Calculated properties

Task: estimate the HSE06 hybrid DFT result for Mg on Al's site next to Si on Al's site in rhombohedral LaAlO3 (space group R-3c) (in its lowest form at each charge) (remark: rough, as the host's stress is far from linear; the supercell may bias an open shell's anisotropy; it may have changed its form; not checked against measurements).
Answer: change in formation energy at -2% biaxial strain in the (001) plane (charge +1, Fermi level at the valence band top) 225 meV